{"formula": "AuPd₂In", "sg": "P3̄m1", "xc": "DFT (PBEsol)", "K_0 [GPa]": 145}